Calculated properties

| crystal | case | theory | result |
|---|---|---|---|
| first transition state in the aqueous cleavage of the Si-P bond of SiH2(OH)-PH2 (a cluster model of phosphorus-doped silicon) by water | 3 further explicit waters, in pure water, associative path; at this point: Si-O forms and 3 H transfers | ωB97M-V/SMD//B3LYP-D4 | bond order (Wiberg) of the Si–P linkage to the departing fragment 0.86; IAO charge on the central Si atom 1.06 e; net atomic charge of the leaving P from IAO population analysis -0.23 e; WBI of the forming Si–O bond 0.49 |
| third intermediate in the aqueous oxidation of the Si-P bond of SiH2(OH)-PH2 (a cluster model of phosphorus-doped silicon) by peracetic acid | 3 further explicit waters, etchant at 1 mol/L, multistep oxidation; at this point: with the bond whole after the oxidant has split | ωB97M-V/SMD//B3LYP-D4 | bond order (Wiberg) of the Si–P linkage to the departing fragment 0.81; IAO charge on the central Si atom 0.99 e; net atomic charge of the leaving P from IAO population analysis 0.99 e |